First-principles data

crystal	symmetry	method	plasma frequency [eV]	rms Fermi velocity [×10⁵ m/s]	resistivity times mean free path [×10⁻¹⁶ Ω m²]	lowest plasma frequency [eV]	highest plasma frequency [eV]	resistivity times mean free path along best axis [×10⁻¹⁶ Ω m²]
Pd$_7$SnTe$_2$	I4/mmm	DFT-r2SCAN	4.30	5.35	14.9	3.54	4.63	12.4
CaIn$_2$Sn$_6$	C2/m	DFT-r2SCAN	5.70	8.96	14.4	4.74	6.34	11.7